DFT results

Within rev-vdW-DF2, a bilayer of HfSSe (S-Hf-Se from the bottom) midway between AbC AcB and AbC BaC stacking (registry given bottom first, anions in caps) (remark: not checked against measurements; sensitive to the choice of valence shells) is found to have a ΔE vs. AbC AcB stacking of 10.10 meV per unit cell and a perpendicular distance between facing atomic planes of neighbouring layers of 3.157 Å. Within HSE06-D3(BJ) on r2SCAN+rVV10 geometries, a bilayer of BiTeI (I-Bi-Te from the bottom) on BiTeI (Te-Bi-I from the bottom) midway between AbC AcB and AbC BaC stacking (registry given bottom first, anions in caps) (remark: not checked against measurements; sensitive to the layer spacing, which this method didn't relax) is found to have a ΔE vs. AbC AcB stacking of 25.60 meV per unit cell. the AbC BaC structure of the antiparallel (AP) bilayer with MgBr2 above HfSe2 (stacking order: bottom → top, anions: uppercase, in-plane lattices: strained to match) was studied in HSE06-D3(BJ) on r2SCAN+rVV10 geometries (remark: not checked against measurements; sensitive to the layer spacing, which this method didn't relax), where its ΔE vs. AbC AcB stacking equals 9.54 meV per unit cell. an antiparallel bilayer of CdCl2 on HfSe2 in AbC CbA stacking (sites lettered from the bottom, anions in capitals, strained to a common lattice) was studied in rev-vdW-DF2 (remark: not checked against measurements; sensitive to the choice of valence shells), where its ΔE vs. AbC AcB stacking equals 62.52 meV per unit cell and its perpendicular distance between facing atomic planes of neighbouring layers equals 3.640 Å. ZrSSe (Se-Zr-S from the top) on SnSe2 halfway between AbC AcB and AbC BaC stacking (stacking order: bottom → top, anions: uppercase, in-plane lattices: strained to match) was studied in HSE06-D3(BJ) on r2SCAN+rVV10 geometries (remark: not checked against measurements; sensitive to the layer spacing, which this method didn't relax), where its ΔE vs. AbC AcB stacking equals 13.96 meV per unit cell. Within optB86b-vdW, SnS2 under SnSSe (S-Sn-Se from the bottom), AbC BaC-stacked bilayer (stacking order: bottom → top, anions: uppercase, in-plane lattices: strained to match) (remark: not checked against measurements; sensitive to the choice of valence shells) is found to have a ΔE vs. AbC AcB stacking of -4.48 meV per unit cell and a perpendicular distance between facing atomic planes of neighbouring layers of 2.905 Å. a bilayer of ZrSSe (S-Zr-Se from the bottom) with its upper layer shifted 7/12 of the cell's long diagonal from AbC CbA stacking (sites lettered from the bottom, anions in capitals, AbC AcB is at 1/3) was studied in r2SCAN+rVV10 (remark: not checked against measurements), where its ΔE vs. AbC AcB stacking equals 4.97 meV per unit cell, its perpendicular distance between facing atomic planes of neighbouring layers equals 3.167 Å and its change in electrostatic potential from the bottom vacuum to the top vacuum equals -157.1 mV.